First-principles data

## Pt(acac) adsorbed on Si-terminated PtSi(011) (axes b < a < c), acac: acetylacetonate
rev-vdW-DF2 results
shortest interfacial Pt–Si bond, adsorbate Pt to surface Si: 2.31 Å
d$_{min}$(Pt_ads-Pt_surf): 2.73 Å
shortest interfacial O–Si bond, adsorbate O to surface Si: 1.69 Å
longest intra-adsorbate Pt-C bond length: 2.25 Å
d$_{max}$(C-C) within the adsorbate: 1.51 Å
longest intra-adsorbate C-O bond length: 1.41 Å